{"formula": "Cs3TaS4", "sg": "Pnma", "xc": "r2SCAN+rVV10", "theoretical density [g/cc]": 4.16, "decomposition energy (negative if stable) [meV per atom]": -212, "cohesive energy per atom [eV atom⁻¹]": 4.42}
{"formula": "GaAl2BC", "sg": "P6_3/mmc, no. 194", "xc": "r2SCAN", "theoretical density [g/cc]": 3.95, "decomposition energy (negative if stable) [meV per atom]": 182, "cohesive energy per atom [eV atom⁻¹]": 4.74}
{"formula": "LiMnF3", "sg": "P-1", "xc": "r2SCAN", "largest local moment [Bohr magnetons]": 4.24, "Js [T]": 0.51, "magnetic energy difference ΔE = E_other − EFM (lowest-energy other order) [meV per magnetic atom]": -19}
{"formula": "Au2IBr", "sg": "P-42_1m, no. 113", "xc": "r2SCAN+rVV10", "formation energy from the elements [eV atom⁻¹]": -0.1}
{"formula": "molybdenum trioxide", "sg": "P4/nmm, no. 129", "experimental value": "MoO3 (orthorhombic, Pnma): density 4.69 g/cm³", "xc": "r2SCAN+U", "theoretical density [g/cc]": 4.21, "decomposition energy (negative if stable) [meV per atom]": 27}
{"formula": "HfRhIr", "sg": "Pnma", "xc": "r2SCAN", "magnetic moment per atom [Bohr magnetons per atom]": 0.0}
{"formula": "calcium magnesium nitride", "sg": "P-3m1, no. 164", "xc": "r2SCAN", "theoretical density [g/cc]": 2.97, "cohesive energy per atom [eV atom⁻¹]": 4.00}
{"formula": "AlB3O6", "sg": "C2", "xc": "DD-r2SCANH", "offset of the lowest direct gap above the band gap computed with DD-r²SCANH [eV]": 0.61}
{"formula": "FeNi2Pt", "sg": "I-4m2, no. 119", "xc": "PBE", "formation energy from the elements [eV atom⁻¹]": -0.2}
{"formula": "TlOs2O4(PO4)", "sg": "P1, no. 1", "xc": "r2SCAN", "theoretical density [g/cc]": 7.58, "decomposition energy (negative if stable) [meV per atom]": 12, "cohesive energy per atom [eV atom⁻¹]": 5.15, "density of states at the Fermi energy [per eV per atom]": 0.11}
{"formula": "HgCdO2", "sg": "R-3m, no. 166", "xc": "PBEsol", "magnetic moment per atom [Bohr magnetons per atom]": 0.0}
{"formula": "Mg2Al2O5", "sg": "Pna21", "xc": "r2SCAN", "formation energy from the elements [eV atom⁻¹]": -3.1}